Fr3NaPt2BiSb3 (Pm)
functional: r2SCAN+rVV10
density: 7.16 g/cm³
energy above competing phases: 55 meV/atom

MoPt3P5 (Pca21)
functional: r2SCAN+rVV10
volume: 15.5 Å³ per atom

Pr2PdGeRu2O12 (P312)
functional: r2SCAN+rVV10
remark: 4f levels left out
calculated band gap: 1.04 eV

BeWMoN4 (R3m)
functional: r²SCAN
bulk modulus: 315 GPa